Computed values

| Compound | Space group | System | Theory | Mean atomic volume [Å³ per atom] |
|---|---|---|---|---|
| Mn0.5Sc0.5Pd | No. 123 | randomly mixed alloy | r²SCAN | 16.4 |
| TiCrAs | No. 189 | - | r²SCAN | 14.9 |
| BaSrIn2O5 | Ima2 | random alloy | r²SCAN | 16.3 |
| Tb6Er2YSc3 | C2/m | - | r²SCAN | 30.4 |
| TiIr2.25Zn0.75 | No. 221 | randomly mixed alloy | r²SCAN | 14.3 |
| BaMo0.5Zr0.5O3 | P4/mmm | random alloy | r2SCAN+U | 14.2 |
| Hg0.743Cd0.257Te | No. 216 | randomly mixed alloy | r2SCAN+rVV10 | 34.7 |
| In0.625Ga0.375Se | No. 187 | randomly mixed alloy | r2SCAN+rVV10 | 27.6 |
| Ni0.25Co0.75TiO3 | No. 148 | randomly mixed alloy | r2SCAN+U | 10.3 |
| V0.5Nb0.5B2 | No. 191 | randomly mixed alloy | r²SCAN | 8.6 |
| MgSi0.75Ge0.25N2 | No. 33 | randomly mixed alloy | r²SCAN | 10.9 |
| La0.125Bi0.875VO4 | No. 141 | randomly mixed alloy | r²SCAN | 14.4 |